First-principles data

* KNiO6I (space group P312, #149): HSE06 (remark: doubtful: two programs disagree under PBEsol) reflectivity R(λ = 589 nm) 13.10 %, extinction coefficient k at 589 nm 0.000, optical constant n at 193 nm 1.529